First-principles data

formula  symmetry  case  functional  result
NbNi2  Fd-3m  -  PET-OMat-S (machine-learned potential)  ΔHf -0.18 eV/atom
rhombohedral YNaSSe  R3m  -  HSE06 hybrid DFT  absorption edge at α = 10 μm⁻¹ 3.948 eV; optical reflectance for 589 nm light 16.36 %; n at 589 nm 2.359; extinction coefficient κ (λ = 589 nm) 0.000; n at 193 nm 2.595; extinction coefficient κ (λ = 193 nm) 1.149
triclinic C28H14I2N4  P-1  -  rVV10  compression modulus 15 GPa
MoRu4Cu  I422  on the lattice of MoCo4Cu  WC  DOS within ~0.2 eV of EF 0.985 states/eV per atom
TaMnNi2  I4/mmm  -  GGA-PBEsol  theoretical density 12.02 g/cm3; average nearest-neighbor distance 2.552 Å; unit-cell parameter a 3.609 Å; c lattice constant 7.496 Å; ⟨dNN⟩ (Ni site, 12-fold coordination) 2.585 Å
monoclinic BiInSb2S3Te3  Cm  Cm order with 100% unlike pairs  DFT-LDA  electron effective mass m* 0.16 m0
CdY2Cu2  P4/mbm  on the lattice of MgY2Cu2  r2SCAN+D3(BJ)  DOS within ~0.2 eV of EF 0.869 states/eV per atom
cubic Sb (elemental antimony)  Im-3m  at 4 GPa  GGA-PBEsol  DOS within ~0.2 eV of EF 0.575 states/eV per atom; mean Fermi velocity ⟨vF⟩ 15.20 10⁵ m/s
orthorhombic AlCo3Rh3Ta  Amm2  +2.25% shear strain between [001] and [010]  TM  DOS within ~0.2 eV of EF 0.859 states/eV per atom
monoclinic WMg3N4  C2/m  +1% biaxial strain in the (001) plane, other dimensions held  GGA-PBEsol  electron effective mass m* 1.18 m0
monoclinic Bi4SiS4  Cc  -  r2SCAN meta-GGA  DOS within ~0.4 eV of EF 0.327 states/eV per atom
orthorhombic Cr5Ta  Cmmm  -  r2SCAN meta-GGA  atomic volume 12.4 Å^3/atom
Ga4Se3S  P63mc  -1.2% uniaxial strain along [1-100]  rev-vdW-DF2  electron effective mass m* 0.13 m0
rhombohedral C6H18B3Cl6N3Pb3  R3c  -  r2SCAN+D3(BJ)  compression modulus 12 GPa
rhombohedral Bi2Sb2STe5  R3m  -1% uniaxial strain along [11-20]  PET-OMat-S+D3(BJ) (machine-learned potential)  strain energy per atom 0.350 meV/atom; σ (uniaxial, tension positive) -0.371 GPa
monoclinic NiGeF4  C2/c  at 3 GPa  GGA-PBEsol  theoretical electronic band gap 1.10 eV